Relaxed structures from a DFT study of these cases:
- TiBr4 adsorbed on a full inhibitor layer of butanethiol (bound by BuSH → C4H9S* + ½ H2; 5.6 per nm²) on bare TiN(100)
- the reaction [C4H9S]* + TiBr4 → Br* + [C4H9S]TiBr3 at a full inhibitor layer of butanethiol (bound by BuSH → C4H9S* + ½ H2; 5.6 per nm²) on bare TiN(100)
- TiBr4 adsorbed on a full inhibitor layer of butanethiol (bound by BuSH → C4H9S* + ½ H2; 5.6 per nm²), less one molecule per cell, on bare TiN(100)
- the reaction TiBr4 → TiBr3* + Br* at a full inhibitor layer of butanethiol (bound by BuSH → C4H9S* + ½ H2; 5.6 per nm²), less one molecule per cell, on bare TiN(100)
- the reaction [C4H9S]* + TiBr4 → Br* + [C4H9S]TiBr3 at a full inhibitor layer of butanethiol (bound by BuSH → C4H9S* + ½ H2; 5.6 per nm²), less one molecule per cell, on bare TiN(100)

They can include metastable forms and reference structures, such as a clean host or a free molecule. Learned potentials proposed many of the starting structures, and made any amorphous part.

A slab (C40H90N80S10Ti80), relaxed in r2SCAN+rVV10 with the first 80 atoms held:
300
Lattice="13.3585 0 0 0 13.3585 0 0 0 27.5" pbc="T T F"
N 0 0 6
N 6.679 0 6
Ti 4.676 0.668 6
Ti 11.355 0.668 6
N 2.672 1.336 6
N 9.351 1.336 6
Ti 0.668 2.004 6
Ti 7.347 2.004 6
N 5.343 2.672 6
N 12.023 2.672 6
Ti 3.34 3.34 6
Ti 10.019 3.34 6
N 1.336 4.008 6
N 8.015 4.008 6
Ti 6.011 4.676 6
Ti 12.691 4.676 6
N 4.008 5.343 6
N 10.687 5.343 6
Ti 2.004 6.011 6
Ti 8.683 6.011 6
N 0 6.679 6
N 6.679 6.679 6
Ti 4.676 7.347 6
Ti 11.355 7.347 6
N 2.672 8.015 6
N 9.351 8.015 6
Ti 0.668 8.683 6
Ti 7.347 8.683 6
N 5.343 9.351 6
N 12.023 9.351 6
Ti 3.34 10.019 6
Ti 10.019 10.019 6
N 1.336 10.687 6
N 8.015 10.687 6
Ti 6.011 11.355 6
Ti 12.691 11.355 6
N 4.008 12.023 6
N 10.687 12.023 6
Ti 2.004 12.691 6
Ti 8.683 12.691 6
Ti 0 0 8.112
Ti 6.679 0 8.112
N 4.676 0.668 8.112
N 11.355 0.668 8.112
Ti 2.672 1.336 8.112
Ti 9.351 1.336 8.112
N 0.668 2.004 8.112
N 7.347 2.004 8.112
Ti 5.343 2.672 8.112
Ti 12.023 2.672 8.112
N 3.34 3.34 8.112
N 10.019 3.34 8.112
Ti 1.336 4.008 8.112
Ti 8.015 4.008 8.112
N 6.011 4.676 8.112
N 12.691 4.676 8.112
Ti 4.008 5.343 8.112
Ti 10.687 5.343 8.112
N 2.004 6.011 8.112
N 8.683 6.011 8.112
Ti 0 6.679 8.112
Ti 6.679 6.679 8.112
N 4.676 7.347 8.112
N 11.355 7.347 8.112
Ti 2.672 8.015 8.112
Ti 9.351 8.015 8.112
N 0.668 8.683 8.112
N 7.347 8.683 8.112
Ti 5.343 9.351 8.112
Ti 12.023 9.351 8.112
N 3.34 10.019 8.112
N 10.019 10.019 8.112
Ti 1.336 10.687 8.112
Ti 8.015 10.687 8.112
N 6.011 11.355 8.112
N 12.691 11.355 8.112
Ti 4.008 12.023 8.112
Ti 10.687 12.023 8.112
N 2.004 12.691 8.112
N 8.683 12.691 8.112
Ti 4.675 0.661 10.215
Ti 11.37 0.674 10.229
Ti 0.639 2 10.245
Ti 7.365 2.014 10.239
Ti 3.343 3.338 10.224
Ti 10.031 3.314 10.248
Ti 6 4.666 10.236
Ti 12.701 4.665 10.227
N 10.685 5.34 10.237
Ti 1.985 6.003 10.234
Ti 8.671 6.019 10.211
Ti 4.686 7.349 10.221
Ti 11.35 7.358 10.217
Ti 0.681 8.685 10.225
Ti 7.33 8.677 10.228
Ti 3.327 10.011 10.232
Ti 10.027 10.029 10.221
Ti 12.678 11.345 10.238
Ti 6.024 11.361 10.221
Ti 2.023 12.7 10.226
Ti 8.678 12.691 10.243
N 6.684 0.009 10.266
N 2.664 1.344 10.263
N 9.359 1.326 10.279
N 5.351 2.664 10.271
N 12.02 2.676 10.255
N 1.337 3.995 10.276
N 8.019 4.01 10.274
N 3.999 5.349 10.265
N 6.677 6.668 10.264
N 13.351 6.68 10.262
N 2.673 8.003 10.269
N 9.341 8.026 10.257
N 12.028 9.345 10.268
N 5.336 9.359 10.263
N 1.331 10.694 10.265
N 8.019 10.68 10.267
N 4.014 12.011 10.272
N 10.685 12.029 10.266
N 0.008 13.344 10.278
N 4.629 0.653 12.216
N 11.409 0.681 12.244
N 3.382 3.375 12.239
Ti 10.685 5.352 12.221
N 8.731 6.05 12.245
N 4.731 7.375 12.249
N 6.072 11.383 12.247
N 0.623 1.968 12.307
N 7.406 2.033 12.327
N 5.946 4.641 12.3
N 12.695 4.709 12.323
N 1.931 5.974 12.295
N 11.28 7.327 12.259
N 7.274 8.647 12.28
N 0.717 8.709 12.289
Ti 12.035 9.307 12.35
N 3.273 9.986 12.286
N 10.076 10.044 12.258
N 12.626 11.317 12.289
N 2.076 12.728 12.258
N 8.624 12.66 12.316
Ti 6.689 0.012 12.392
Ti 9.367 1.306 12.361
Ti 2.674 1.36 12.405
Ti 5.367 2.648 12.354
N 10.016 3.346 12.39
Ti 1.338 3.977 12.358
Ti 8.014 4.02 12.383
Ti 3.996 5.362 12.375
Ti 6.697 6.643 12.368
Ti -0.001 6.687 12.382
Ti 2.678 7.987 12.368
Ti 9.327 8.047 12.361
Ti 5.336 9.357 12.371
Ti 1.336 10.696 12.376
Ti 8.028 10.669 12.37
Ti 4.031 11.998 12.387
Ti 10.685 12.024 12.403
Ti 0.023 13.329 12.375
Ti 12.013 2.685 12.509
S 5.631 0.9 14.511
S 2.51 2.645 14.543
S 7.629 5.403 14.521
S 3.633 6.741 14.505
S 8.909 9.41 14.498
S 4.97 10.723 14.486
S 1.009 12.004 14.495
S 12.902 7.822 14.567
S 10.437 13.268 14.557
S 12.151 2.889 14.858
H 10.72 6.843 14.932
H 6.708 8.628 15.123
H 10.178 4.243 15.227
H 5.478 4.503 15.179
H 12.052 5.698 15.24
H 1.52 5.824 15.247
H 2.814 9.925 15.236
H 12.248 11.116 15.251
H 9.826 2.521 15.365
C 11.704 6.724 15.409
H 8.411 12.379 15.539
H 0.756 1.36 15.596
C 10.552 3.297 15.629
C 6.422 4.71 15.697
C 2.49 6.012 15.719
C 7.659 8.76 15.65
C 3.79 10.082 15.707
C 13.239 11.244 15.701
C 1.709 1.774 15.925
H 0.269 10.245 15.925
C 9.447 12.496 15.874
H 6.829 3.757 16.042
H 2.909 5.041 15.99
H 7.996 7.767 15.955
H 4.158 9.104 16.025
H 9.84 11.489 16.028
H 2.367 0.935 16.174
C 6.397 1.039 16.155
H 7.221 1.759 16.16
H 6.809 0.058 16.401
H 5.724 6.564 16.523
H 7.035 10.616 16.533
H 3.201 11.967 16.545
H 1.751 7.793 16.663
H 12.69 13.051 16.711
H 0.918 3.558 16.801
H 9.861 8.222 16.824
H 11.356 9.122 16.828
H 4.879 2.385 16.875
C 6.208 5.649 16.876
C 2.34 6.91 16.938
C 11.594 6.988 16.907
C 7.496 9.676 16.855
C 3.691 11.046 16.881
H 4.478 0.69 17.024
H 9.101 0.945 16.996
C 13.176 12.1 16.956
C 5.297 1.408 17.145
C 1.512 2.694 17.117
C 10.711 3.4 17.138
H 3.327 7.278 17.243
H 4.702 11.331 17.197
C 9.548 13.317 17.154
H 9.138 4.847 17.339
H 7.184 5.942 17.279
H 12.597 7.003 17.342
C 10.853 8.259 17.276
H 8.484 9.93 17.252
H 0.837 12.348 17.271
H 10.605 0.139 17.374
H 11.546 4.072 17.368
H 11.073 6.136 17.359
H 10.989 2.423 17.548
H 2.484 3.079 17.451
H 8.623 3.2 17.626
H 4.406 4.722 17.6
H 5.672 8.792 17.583
C 9.442 3.907 17.814
H 0.764 5.715 17.786
H 1.929 10.176 17.763
H 11.417 11.2 17.798
H 13.204 1.616 17.912
C 5.389 5.01 17.99
C 6.669 9.038 17.965
C 1.692 6.193 18.116
C 2.944 10.454 18.069
C 12.447 11.41 18.1
H 7.848 12.415 18.12
H 7.127 8.083 18.246
C 0.809 1.993 18.271
H 5.878 4.081 18.296
H 12.909 10.433 18.285
H 2.342 5.375 18.444
H 3.432 9.522 18.375
C 8.891 12.651 18.357
H 1.388 1.111 18.57
C 5.742 1.406 18.601
H 9.376 11.688 18.55
H 6.578 2.103 18.736
C 10.722 8.433 18.782
H 6.132 0.415 18.86
H 4.741 6.855 18.941
H 0.768 7.957 18.975
H 10.183 9.349 19.038
H 6.1 10.886 18.955
H 2.404 12.352 18.967
H 13.334 3.762 19.207
C 5.222 5.911 19.207
H 10.175 7.593 19.222
C 6.548 9.919 19.2
C 2.889 11.413 19.25
H 12.042 13.226 19.214
H 4.205 2.761 19.317
C 9.618 4.11 19.312
C 1.412 7.128 19.284
H 11.7 8.479 19.267
H 8.483 1.127 19.436
C 12.456 12.229 19.383
H 3.782 1.056 19.453
C 4.604 1.77 19.547
C 0.59 2.898 19.475
H 10.395 4.853 19.514
C 8.952 0.157 19.609
H 6.192 6.152 19.65
H 7.53 10.115 19.639
H 3.894 11.658 19.602
H 2.338 7.562 19.67
H 9.918 3.181 19.801
H 8.695 4.456 19.783
H 0.115 12.361 19.757
H 9.985 0.339 19.911
H 1.541 3.277 19.86
H 4.614 5.431 19.977
H 5.926 9.449 19.966
H 0.917 6.607 20.107
H 2.333 10.99 20.09
H 11.868 11.751 20.169
H 0.087 2.37 20.288
H 8.438 13.042 20.448
H 4.93 1.772 20.589

A slab (BrC36H81N80S9Ti80), relaxed in r2SCAN+rVV10 with the first 80 atoms held:
287
Lattice="13.3585 0 0 0 13.3585 0 0 0 32.5" pbc="T T F"
N 0 0 6
N 6.679 0 6
Ti 4.676 0.668 6
Ti 11.355 0.668 6
N 2.672 1.336 6
N 9.351 1.336 6
Ti 0.668 2.004 6
Ti 7.347 2.004 6
N 5.343 2.672 6
N 12.023 2.672 6
Ti 3.34 3.34 6
Ti 10.019 3.34 6
N 1.336 4.008 6
N 8.015 4.008 6
Ti 6.011 4.676 6
Ti 12.691 4.676 6
N 4.008 5.343 6
N 10.687 5.343 6
Ti 2.004 6.011 6
Ti 8.683 6.011 6
N 0 6.679 6
N 6.679 6.679 6
Ti 4.676 7.347 6
Ti 11.355 7.347 6
N 2.672 8.015 6
N 9.351 8.015 6
Ti 0.668 8.683 6
Ti 7.347 8.683 6
N 5.343 9.351 6
N 12.023 9.351 6
Ti 3.34 10.019 6
Ti 10.019 10.019 6
N 1.336 10.687 6
N 8.015 10.687 6
Ti 6.011 11.355 6
Ti 12.691 11.355 6
N 4.008 12.023 6
N 10.687 12.023 6
Ti 2.004 12.691 6
Ti 8.683 12.691 6
Ti 0 0 8.112
Ti 6.679 0 8.112
N 4.676 0.668 8.112
N 11.355 0.668 8.112
Ti 2.672 1.336 8.112
Ti 9.351 1.336 8.112
N 0.668 2.004 8.112
N 7.347 2.004 8.112
Ti 5.343 2.672 8.112
Ti 12.023 2.672 8.112
N 3.34 3.34 8.112
N 10.019 3.34 8.112
Ti 1.336 4.008 8.112
Ti 8.015 4.008 8.112
N 6.011 4.676 8.112
N 12.691 4.676 8.112
Ti 4.008 5.343 8.112
Ti 10.687 5.343 8.112
N 2.004 6.011 8.112
N 8.683 6.011 8.112
Ti 0 6.679 8.112
Ti 6.679 6.679 8.112
N 4.676 7.347 8.112
N 11.355 7.347 8.112
Ti 2.672 8.015 8.112
Ti 9.351 8.015 8.112
N 0.668 8.683 8.112
N 7.347 8.683 8.112
Ti 5.343 9.351 8.112
Ti 12.023 9.351 8.112
N 3.34 10.019 8.112
N 10.019 10.019 8.112
Ti 1.336 10.687 8.112
Ti 8.015 10.687 8.112
N 6.011 11.355 8.112
N 12.691 11.355 8.112
Ti 4.008 12.023 8.112
Ti 10.687 12.023 8.112
N 2.004 12.691 8.112
N 8.683 12.691 8.112
N 6.683 0.004 10.242
Ti 11.391 0.638 10.231
Ti 4.686 0.652 10.226
Ti 0.656 1.955 10.225
Ti 7.346 2.004 10.212
Ti 3.343 3.343 10.218
Ti 10.024 3.328 10.237
Ti 6.023 4.669 10.241
Ti 12.692 4.681 10.239
N 10.687 5.334 10.245
Ti 1.991 6.02 10.222
Ti 8.689 6.014 10.229
N 6.679 6.677 10.245
Ti 11.338 7.342 10.224
Ti 4.67 7.361 10.216
Ti 0.67 8.673 10.25
Ti 7.355 8.678 10.219
Ti 3.324 10.014 10.236
Ti 10.029 10.016 10.24
N 8.019 10.688 10.242
Ti 6.01 11.365 10.211
Ti 12.699 11.382 10.234
N 10.682 12.014 10.248
Ti 1.994 12.709 10.248
Ti 8.674 12.698 10.227
N 2.682 1.338 10.254
N 9.365 1.33 10.253
N 5.343 2.67 10.27
N 12.027 2.665 10.261
N 1.332 3.995 10.257
N 8.021 4.006 10.266
N 4.009 5.351 10.264
N 13.346 6.679 10.252
N 2.667 8.012 10.276
N 9.346 8.017 10.253
N 5.34 9.36 10.26
N 12.027 9.351 10.263
N 1.332 10.69 10.262
N 4.002 12.016 10.283
N 0.006 13.347 10.262
N 0.694 1.956 12.249
N 3.355 3.395 12.248
Ti 8.018 10.693 12.239
N 6.057 11.386 12.236
N 4.679 0.642 12.267
N 11.368 0.64 12.28
Ti 9.347 1.335 12.254
N 7.375 2.008 12.257
Ti 5.341 2.674 12.311
N 10.058 3.316 12.335
Ti 1.333 4.017 12.257
Ti 10.684 5.328 12.252
N 1.94 5.973 12.264
N 8.679 5.998 12.324
Ti 6.69 6.674 12.251
N 11.308 7.338 12.28
N 4.725 7.392 12.25
N 7.325 8.692 12.295
Ti 12.012 9.315 12.273
N 3.287 9.994 12.296
N 12.664 11.352 12.272
N 8.649 12.695 12.326
N 2.027 12.751 12.306
Ti 2.686 1.337 12.434
Ti 12.038 2.637 12.395
Ti 8.022 3.991 12.422
N 6.003 4.678 12.379
N 12.692 4.663 12.366
Ti 4.022 5.361 12.386
Ti 13.349 6.681 12.448
Ti 2.668 7.976 12.367
N 0.68 8.698 12.365
Ti 5.334 9.353 12.397
N 10.024 10.018 12.367
Ti 1.335 10.713 12.379
Ti 4.067 11.979 12.366
Ti 10.698 12.022 12.429
Ti 6.678 0.03 12.486
Ti 9.328 8.018 12.492
Ti 13.354 0.004 12.799
S 3.695 6.593 14.521
S 12.903 1.968 14.633
S 3.095 2.245 14.617
S 5.144 10.508 14.568
S 1.159 11.767 14.594
S 6.097 0.492 14.716
H 6.659 7.739 14.659
S 10.761 12.516 14.747
H 10.939 6.082 14.778
S 13.082 7.174 14.761
S 9.035 8.097 14.835
Br 8.203 3.687 14.909
H 7.556 6.206 14.934
C 7.466 7.257 15.231
H 12.559 10.518 15.217
H 8.929 11.038 15.236
H 8.425 0.635 15.348
H 12.24 4.972 15.294
H 1.769 5.35 15.304
C 11.85 5.99 15.392
H 3.07 9.608 15.41
H 10.458 10.254 15.544
H 0.696 9.666 15.583
C 0.198 10.638 15.645
C 9.92 11.196 15.676
C 7.514 0.287 15.839
C 2.715 5.672 15.751
C 4.074 9.745 15.826
H 10.886 2.44 15.889
H 3.538 0.344 16.006
H 1.812 0.735 15.952
C 2.813 1.161 16.046
H 3.295 4.774 15.982
H 4.47 8.75 16.039
H 7.609 12.569 16
C 11.824 1.924 16.115
H 11.587 0.879 16.308
H 5.396 6.093 16.588
H 9.436 5.726 16.728
C 7.141 7.342 16.727
C 11.488 6.318 16.834
H 1.785 7.324 16.754
H 11.239 7.382 16.899
H 6.637 8.294 16.935
H 3.499 11.53 16.884
H 6.988 2.036 16.976
H 6.853 5.241 17.039
C 2.469 6.504 16.999
H 12.726 3.615 17.097
C 4.046 10.602 17.084
C 0.122 11.085 17.094
C 7.298 1.004 17.165
H 10.508 4.431 17.17
C 6.295 6.168 17.208
C 9.795 11.534 17.152
H 12.89 12.005 17.168
C 2.93 1.96 17.334
C 12.541 2.556 17.302
H 2.251 2.818 17.276
C 10.314 5.494 17.338
H 3.408 6.962 17.327
H 8.076 7.365 17.295
H 5.071 10.898 17.339
H 9.375 12.537 17.269
H 0.166 2.089 17.413
H 3.942 2.374 17.429
H 7.931 10.507 17.447
H 12.367 6.161 17.471
H 1.127 11.334 17.453
H 5.328 0.248 17.551
H 11.887 9.723 17.594
H 10.79 11.572 17.603
H 8.266 1.067 17.682
H 1.01 5.132 17.791
H 0.126 9.073 17.839
H 9.338 9.52 17.759
C 8.93 10.527 17.901
H 2.426 9.516 18.012
C 12.885 9.982 17.965
C 6.29 0.31 18.07
C 1.899 5.67 18.141
H 6.611 12.633 18.236
C 3.431 9.867 18.271
H 1.657 0.572 18.368
H 2.628 4.899 18.416
H 11.285 0.285 18.457
H 10.733 2.744 18.473
H 4.02 8.965 18.469
C 2.586 1.122 18.561
C 11.764 2.403 18.613
H 3.359 0.362 18.709
C 5.917 6.285 18.677
C 10.018 5.744 18.808
H 5.345 7.197 18.869
H 5.309 5.438 19.003
H 9.801 6.801 18.991
H 9.159 5.162 19.149
H 0.787 7.253 19.123
C 11.761 0.978 19.153
H 12.781 0.624 19.329
H 5.787 2.05 19.26
H 6.807 6.321 19.311
C 6.127 1.021 19.405
H 12.207 3.072 19.359
H 10.874 5.473 19.433
C 1.554 6.511 19.362
C 12.822 10.363 19.437
C 8.827 10.848 19.386
H 2.732 11.597 19.377
C 3.378 10.728 19.524
H 8.441 11.86 19.541
H 12.238 11.276 19.583
H 1.611 2.681 19.703
H 2.433 7.051 19.724
C 2.43 1.966 19.818
H 0.464 10.547 19.833
H 4.374 11.1 19.783
H 7.078 1.064 19.943
H 8.164 10.154 19.905
H 9.808 10.796 19.865
H 5.403 0.518 20.05
H 3.339 2.537 20.023
H 12.364 9.573 20.037
H 11.219 0.914 20.099
H 1.178 5.895 20.181
H 2.995 10.169 20.38
H 2.217 1.35 20.695

A molecule (Br3C4H9STi), relaxed in r2SCAN+rVV10:
18
Br3C4H9STi
C 0.252 -2.235 1.917
C -0.394 -1.527 0.734
C 0.569 -0.563 0.046
C -0.086 0.13 -1.134
S 1.066 1.31 -1.956
H 1.12 -2.817 1.599
H 0.591 -1.515 2.664
H -0.447 -2.917 2.402
H -1.276 -0.973 1.07
H -0.751 -2.266 0.008
H 0.911 0.19 0.761
H 1.459 -1.101 -0.296
H -0.993 0.654 -0.813
H -0.391 -0.573 -1.912
Ti -0.134 3.108 -1.401
Br 1.106 4.902 -2.2
Br -2.242 3.007 -2.426
Br -0.36 3.187 0.935

A slab (Br4C36H81N80S9Ti81), relaxed in r2SCAN+rVV10 with the first 80 atoms held:
291
Lattice="13.3585 0 0 0 13.3585 0 0 0 32.5" pbc="T T F"
N 0 0 6
N 6.679 0 6
Ti 4.676 0.668 6
Ti 11.355 0.668 6
N 2.672 1.336 6
N 9.351 1.336 6
Ti 0.668 2.004 6
Ti 7.347 2.004 6
N 5.343 2.672 6
N 12.023 2.672 6
Ti 3.34 3.34 6
Ti 10.019 3.34 6
N 1.336 4.008 6
N 8.015 4.008 6
Ti 6.011 4.676 6
Ti 12.691 4.676 6
N 4.008 5.343 6
N 10.687 5.343 6
Ti 2.004 6.011 6
Ti 8.683 6.011 6
N 0 6.679 6
N 6.679 6.679 6
Ti 4.676 7.347 6
Ti 11.355 7.347 6
N 2.672 8.015 6
N 9.351 8.015 6
Ti 0.668 8.683 6
Ti 7.347 8.683 6
N 5.343 9.351 6
N 12.023 9.351 6
Ti 3.34 10.019 6
Ti 10.019 10.019 6
N 1.336 10.687 6
N 8.015 10.687 6
Ti 6.011 11.355 6
Ti 12.691 11.355 6
N 4.008 12.023 6
N 10.687 12.023 6
Ti 2.004 12.691 6
Ti 8.683 12.691 6
Ti 0 0 8.112
Ti 6.679 0 8.112
N 4.676 0.668 8.112
N 11.355 0.668 8.112
Ti 2.672 1.336 8.112
Ti 9.351 1.336 8.112
N 0.668 2.004 8.112
N 7.347 2.004 8.112
Ti 5.343 2.672 8.112
Ti 12.023 2.672 8.112
N 3.34 3.34 8.112
N 10.019 3.34 8.112
Ti 1.336 4.008 8.112
Ti 8.015 4.008 8.112
N 6.011 4.676 8.112
N 12.691 4.676 8.112
Ti 4.008 5.343 8.112
Ti 10.687 5.343 8.112
N 2.004 6.011 8.112
N 8.683 6.011 8.112
Ti 0 6.679 8.112
Ti 6.679 6.679 8.112
N 4.676 7.347 8.112
N 11.355 7.347 8.112
Ti 2.672 8.015 8.112
Ti 9.351 8.015 8.112
N 0.668 8.683 8.112
N 7.347 8.683 8.112
Ti 5.343 9.351 8.112
Ti 12.023 9.351 8.112
N 3.34 10.019 8.112
N 10.019 10.019 8.112
Ti 1.336 10.687 8.112
Ti 8.015 10.687 8.112
N 6.011 11.355 8.112
N 12.691 11.355 8.112
Ti 4.008 12.023 8.112
Ti 10.687 12.023 8.112
N 2.004 12.691 8.112
N 8.683 12.691 8.112
Ti 4.695 0.655 10.213
Ti 11.374 0.671 10.217
N 2.678 1.336 10.234
Ti 0.652 1.997 10.208
Ti 7.363 2.023 10.24
Ti 10.023 3.321 10.245
Ti 5.997 4.662 10.244
Ti 12.7 4.686 10.222
N 10.681 5.347 10.24
Ti 1.981 6.005 10.24
Ti 8.664 6.025 10.21
Ti 4.681 7.334 10.239
Ti 11.337 7.372 10.22
Ti 0.678 8.689 10.223
Ti 7.329 8.678 10.236
Ti 3.331 10 10.231
Ti 10.024 10.033 10.22
Ti 12.676 11.345 10.23
Ti 6.027 11.357 10.221
Ti 2.018 12.666 10.202
Ti 8.674 12.7 10.244
N 6.686 0.012 10.268
N 9.361 1.331 10.279
N 5.342 2.666 10.274
N 12.026 2.68 10.26
Ti 3.338 3.361 10.254
N 1.329 4.001 10.275
N 8.016 4.015 10.277
N 3.993 5.346 10.282
N 6.671 6.668 10.274
N 13.344 6.692 10.266
N 2.673 7.998 10.274
N 9.337 8.032 10.262
N 5.335 9.352 10.269
N 12.024 9.351 10.264
N 1.331 10.685 10.264
N 8.019 10.683 10.269
N 4.019 12.004 10.257
N 10.683 12.036 10.268
N 0.012 13.341 10.261
N 4.622 0.619 12.247
N 11.446 0.694 12.245
Ti 2.692 1.333 12.214
N 0.713 1.935 12.239
Ti 10.678 5.349 12.222
N 8.725 6.056 12.238
N 2.079 12.698 12.221
N 7.422 2.039 12.293
N 5.939 4.64 12.31
N 12.65 4.745 12.286
N 1.906 5.98 12.296
N 11.275 7.341 12.277
N 4.725 7.372 12.273
N 0.719 8.71 12.262
N 7.275 8.652 12.294
N 3.272 9.979 12.291
N 10.076 10.059 12.253
N 12.629 11.329 12.296
N 6.073 11.386 12.253
N 8.619 12.666 12.297
Ti 6.668 0.039 12.371
Ti 9.39 1.335 12.39
Ti 5.347 2.665 12.387
Ti 12.06 2.666 12.375
N 3.325 3.328 12.442
N 10.037 3.346 12.421
Ti 1.274 3.999 12.368
Ti 8.024 4.025 12.395
Ti 3.971 5.334 12.402
Ti 6.692 6.645 12.382
Ti 13.324 6.723 12.37
Ti 2.684 7.982 12.375
Ti 9.327 8.059 12.37
Ti 12.031 9.339 12.377
Ti 5.335 9.366 12.38
Ti 1.332 10.706 12.373
Ti 8.024 10.681 12.376
Ti 4.032 11.979 12.358
Ti 10.683 12.054 12.38
Ti 0.035 13.318 12.368
S 10.286 0.116 14.492
S 6.074 1.461 14.52
S 13.311 2.997 14.522
S 7.674 5.412 14.54
S 3.583 6.699 14.53
S 12.911 8.166 14.539
S 8.917 9.489 14.506
S 4.926 10.786 14.508
S 0.976 12.167 14.485
H 3.946 0.359 14.745
H 12.019 4.976 14.93
H 1.372 5.934 15.126
H 8.079 12.702 15.109
H 5.532 4.56 15.231
H 10.697 7.451 15.223
H 6.74 8.679 15.175
H 2.751 9.957 15.163
H 12.15 11.45 15.217
H 10.402 3.172 15.264
C 4.612 0.897 15.434
H 3.528 2.758 15.375
C 12.307 4.114 15.546
C 9.013 12.898 15.648
C 6.485 4.732 15.743
C 2.323 6.028 15.664
C 11.655 7.601 15.735
C 7.694 8.84 15.688
C 3.704 10.118 15.68
C 13.113 11.614 15.711
H 2.642 5.024 15.958
H 8.059 7.861 16.009
H 4.071 9.137 15.991
C 3.861 2.025 16.124
C 11.077 3.4 16.096
H 6.866 3.756 16.055
H 11.986 6.634 16.113
H 0.097 10.648 16.089
H 9.355 11.943 16.055
H 4.953 0.156 16.162
H 2.012 0.94 16.205
H 8.425 1.496 16.299
H 12.655 0.234 16.408
H 12.948 4.484 16.35
H 11.387 2.432 16.505
H 1.851 7.923 16.544
H 11.09 9.518 16.535
H 7.093 10.723 16.529
H 3.06 11.975 16.543
H 5.915 6.619 16.597
C 8.802 0.569 16.746
H 4.537 2.557 16.802
H 1.459 3.285 16.82
H 10.103 5.194 16.804
C 12.991 12.638 16.83
C 2.657 1.494 16.895
C 6.296 5.651 16.939
C 2.174 6.932 16.88
C 11.506 8.572 16.897
C 7.526 9.779 16.874
C 3.527 11.043 16.876
H 9.765 0.81 17.208
C 10.33 4.187 17.173
H 9.359 3.704 17.334
H 3.156 7.062 17.349
H 12.5 8.796 17.303
H 8.513 10.017 17.288
H 4.513 11.307 17.277
H 0.623 12.819 17.26
H 7.27 5.839 17.409
H 6.896 13.135 17.351
H 4.361 4.901 17.503
H 0.196 6.323 17.452
H 11.052 11.995 17.511
H 3.005 0.777 17.648
C 1.855 2.594 17.567
H 9.633 7.781 17.612
H 5.665 8.951 17.566
H 1.704 10.148 17.583
C 7.838 0.086 17.82
C 1.187 6.397 17.913
C 12.043 12.193 17.936
C 5.339 5.059 17.971
C 10.631 8.001 18.009
C 6.656 9.18 17.974
C 2.69 10.412 17.983
H 1.005 2.19 18.124
H 1.47 5.378 18.2
H 2.47 3.163 18.267
H 5.695 4.066 18.268
H 11.048 7.041 18.333
H 7.081 8.221 18.288
H 3.152 9.466 18.289
H 8.249 12.546 18.296
H 7.087 2.026 18.418
H 12.045 4.756 18.404
H 12.392 11.24 18.351
C 11.078 4.255 18.499
H 11.589 0.829 18.652
C 7.571 1.154 18.869
H 11.274 3.251 18.885
H 0.817 8.296 18.899
H 10.121 9.909 18.917
H 6.094 11.063 18.903
H 2.033 12.256 18.929
H 4.824 6.928 18.952
C 11.937 13.229 19.047
C 5.182 5.928 19.211
C 1.101 7.272 19.156
C 10.522 8.934 19.208
C 6.52 10.096 19.183
C 2.53 11.319 19.194
H 8.504 1.494 19.328
H 10.504 4.793 19.255
H 12.91 0.043 19.514
H 7.495 10.288 19.638
H 3.501 11.576 19.626
H 6.922 0.787 19.665
H 6.137 6.048 19.73
H 2.065 7.316 19.671
H 11.503 9.106 19.657
H 11.243 12.917 19.83
H 4.473 5.488 19.916
H 0.365 6.886 19.863
H 5.876 9.655 19.946
H 9.87 8.52 19.979
H 1.936 10.841 19.976
Br 4.276 2.128 20.395
Br 0.948 3.919 21.008
Ti 2.463 2.354 21.861
Br 1.403 0.283 22.067
Br 3.245 3.078 23.933
